First-principles data

Task: estimate the DFT-PBE result for Zr3Hg (Pm-3n, #223).
Answer: density of states within about 0.4 eV of the Fermi level 0.787 states/eV per atom